Computed values

r2SCAN predicts that monoclinic MgHf₅N₆ (C2/m, No. 12) has a plasma energy in r2SCAN of 6.06 eV, a resistivity at 300 K of a square wire 8 nm wide in r2SCAN of 34.0 μΩ cm, a phonon-limited resistivity at 77 K by Ziman's formula in r2SCAN of 2.71 μΩ cm, a Drude lifetime of the electrons at 300 K in r2SCAN of 6.0 fs, a rise of the phonon-limited resistivity with temperature at 300 K of 0.423 % per K and a ratio of the highest to the lowest resistivity by direction in r2SCAN of 1.63.